Simulation summary

Compound & Symmetry & Functional & Remark & Energy relative to the fluorite phase [meV atom⁻¹] \\
\hline
ZrO2 & Pca21 & LDA & doubtful: it includes the strain energy of another functional's geometry & -17.22 \\